We ran DFT-r2SCAN on Nb2Pd9Au (space group P4/mmm, No. 123) and found that its real part of the dielectric function at 633 nm is -0.15 and its imaginary part of the dielectric constant at a wavelength of 633 nm is 40.
When CaPtAuSb2 (space group P2_1/m, No. 11) is calculated with DFT-r2SCAN, the real part of the dielectric function at 633 nm is 0.23 and the imaginary part of the dielectric constant at a wavelength of 633 nm is 14.